First-principles data

ZrSiO4 (I41/amd), F on O's site next to a vacancy of O, charge 0, spin 1/2, about Cs symmetry, nucleus: Zr with 7 O at 2.10 to 2.29 Å, 3.01 Å from the atom with the most spin / r2SCAN on HSE06 geometries (remark: hardly checked against measurements for such a metal; this charge is never the stable one; the orbital term is left out, and may be large; the isotropic part lacks core polarization; in a test radical the isotropic part was over 25% off the all-electron value) / axial ⁹¹Zr hyperfine coupling b (A∥ = a + 2b) -2.94 MHz
monoclinic zirconium oxide (P2₁/c), Cl substituting for O complexed with an O vacancy defect, charge +2, spin 1/2, on the O site with 3 Zr at a mean 2.09 Å and the O site with 3 Zr at a mean 2.09 Å, about C1 symmetry, nucleus: Zr with 6 O at 2.05 to 2.27 Å, with the most spin / PBEsol on HSE06 geometries (remark: hardly checked against measurements for such a metal; the orbital term is left out, and may be large; the isotropic part lacks core polarization) / axial ⁹¹Zr hyperfine coupling b (A∥ = a + 2b) -12.5 MHz
ordered Hf₀.₅Zr₀.₅O₂ (Pc), F substituting for O complexed with Ti substituting for Hf, polar orthorhombic phase, Hf and Zr in alternate (001) planes, charge +2, spin 1/2, on the O site with 1 Hf and 2 Zr at a mean 2.11 Å, about C1 symmetry, nucleus: Zr with 7 O at 2.02 to 2.36 Å, 2.36 Å from the atom with the most spin / hybrid DFT (HSE06) (remark: hardly checked against measurements for such a metal; the isotropic part lacks core polarization) / axial ⁹¹Zr hyperfine coupling b (A∥ = a + 2b) -0.62 MHz